DFT results

## amorphous InGaZnO4 of low density (5.24 g/cm³), Zn atom (bonded to 4 O at 1.88 to 2.02 Å), defect-free, quenched sample 1
r²SCAN with semicore states results
remark: such values missed their lab check; a learned potential made the glass
quadrupole coupling C_Q of ⁶⁷Zn: -19.6 MHz